Task: estimate the SevenNet-0 (machine-learned potential) result for neutral La on the Mg site in MgLaPtGe₂ in I4̄m2, tetragonal (25-atom cell, from the pure elements).
Answer: E_form 0.72 eV

Q: What does MACE-MPA-0 (machine-learned potential) give for a neutral O-site vacancy in BaLaNO in Pmc2₁, orthorhombic (32-atom cell, from the pure elements) (remark: doubtful: it relaxed to a cell whose proportions differ from the given one's by over 8%)?
A: The E_form is 5.76 eV.

Task: estimate the MS-PBEl result for a neutral H interstitial in Zr3Mo3N4 in R32 (40-atom cell, from the pure elements) (remark: doubtful: it includes the strain energy of another functional's geometry).
Answer: E_form 0.20 eV

Task: estimate the MACE-MPA-0 (machine-learned potential) result for a neutral Hf self-interstitial in HfZrTaS₆ in P312, trigonal (27-atom cell, from the pure elements) (remark: doubtful: it includes the strain energy of another functional's geometry).
Answer: E_form -1.85 eV

Task: estimate the DFT (r2SCAN) result for a neutral C vacancy (next to 1 Nb, 1 Ta and 4 Ti) in Ti2TaNbC4 in I4/mmm (32-atom cell, from the pure elements).
Answer: E_form 0.92 eV

Q: What does hybrid DFT (HSE06) give for neutral interstitial H in Pd₃Sn in I4/mmm, tetragonal (32-atom cell, Pd-rich) (remark: doubtful: it includes the strain energy of another functional's geometry)?
A: The E_form is 0.39 eV.

Task: estimate the hybrid DFT (HSE06) result for a neutral Fe-site vacancy (site 2 of 2) in KFeSSe in P2, monoclinic (48-atom cell, from the pure elements) (remark: doubtful: it includes the strain energy of another functional's geometry).
Answer: E_form 3.57 eV

Task: estimate the MS0 result for a neutral Hg-site vacancy (next to 1 S and 3 Se) in Hg₄SSe₃ in Pmm2, orthorhombic (32-atom cell, from the pure elements) (remark: doubtful: it includes the strain energy of another functional's geometry).
Answer: E_form 1.96 eV